First-principles data

crystal	symmetry	system	theory	result
HfW2Mo3N6	P-3m1	under 6 GPa	DFT (PBEsol)	lattice constant a 2.842 Å; lattice constant c 17.09 Å; density 12.75 g/cm³; mean distance to the nearest neighbour 2.160 Å; shortest distance from Mo to its first shell of neighbours 2.147 Å; longest distance from Mo to its first shell of neighbours 2.183 Å
Ca3La3Sn2	Pmmm	-1.5% (001) biaxial strain	PBE+D3(BJ)	density of states within about 0.2 eV of the Fermi level 1.000 states/eV per atom
Zn2HgTe3	Imm2	-	HSE06@PBE	theoretical band gap 1.03 eV
HfZrTi2Se8	Pmm2	-	r2SCAN meta-GGA	volume 26.6 Å³/atom